rutile SnO₂ (P4₂/mnm), scandium dopant on a tin site, charge 0, spin 1/2, about Cs symmetry, nucleus: Sn with 6 O at 2.01 to 2.18 Å, 2.18 Å from the atom with the most spin by HSE06 (remark: the isotropic part lacks core polarization) → principal ¹¹⁹Sn hyperfine value (smallest in size) 92.0 MHz, principal ¹¹⁹Sn hyperfine value (middle in size) 98.0 MHz, principal ¹¹⁹Sn hyperfine value (largest in size) 112 MHz